DFT results

Within r²SCAN+rVV10, the (110) surface of InAl3Sb4 (P-43m, #215) (InAlSb2 termination above Al2Sb2, from the bulk band edges) is found to have a VBM depth below vacuum of 5.0 eV. Sulfur dissolved at low concentration in Nb5Se4 (I4/m, #87) was studied in r2SCAN (remark: it replaces Se), where its solution energy at the solubility limit equals 0.11 eV and its solute misfit volume equals -2.9 Å³ per solute atom.